DFT results

gas-phase dissociative ionization e⁻ + GeMe2(NH2)2 → GeMe2(NH2) + NH2⁺ + 2 e⁻ by CCSD(T)//ωB97X-D3(BJ) (remark: not checked against measurements) -> minimum energy thermochemically required for the reaction at 0 K 14.93 eV
gaseous Ir(SiH3)(CO)2, name: dicarbonyl(silyl)iridium by binary-encounter-Bethe (BEB) theory on Hartree-Fock orbitals with an ωB97M-V threshold (remark: not checked against measurements; Hartree-Fock's electronic state may differ from DFT's) -> Maxwellian EII rate coefficient at kT_e = 2 eV 5.5e-16 m³/s, Maxwellian EII rate coefficient at kT_e = 3 eV 3.9e-15 m³/s, Maxwellian EII rate coefficient at kT_e = 5 eV 2.3e-14 m³/s, Maxwellian EII rate coefficient at kT_e = 10 eV 1.1e-13 m³/s
the reaction SiF2* → SiF* + F* on W(110) by r2SCAN+rVV10//rev-vdW-DF2 (remark: the same calculation in rev-vdW-DF2 missed its lab check) -> forward activation barrier from the adsorbed reactant 0.20 eV, ETS − E(gas-phase reactant) -2.85 eV
Rh (Fm-3m), Br migration by the interstitial mechanism, under 1 bar of Br2, as if the solution stayed dilute and no compound formed by r2SCAN + harmonic transition-state theory (remark: not checked against measurements; the small cell strains the interstitial, raising its energy; the small cell strains the saddle, raising its energy) -> log10 P (permeability in atoms/m/s, T = 100 °C) -95.1, log10 P (permeability in atoms/m/s, T = 400 °C) -44.8, log10 P (permeability in atoms/m/s, T = 800 °C) -21.4